## CeGaO₃ (cerium gallate) (space group #62)
r2SCAN+U results
modulus of elasticity in shear: 85 GPa
Young modulus: 222 GPa

## CsAuTlIn₃ (space group #129)
r2SCAN+rVV10 results
modulus of elasticity in shear: 10 GPa
Young modulus: 27 GPa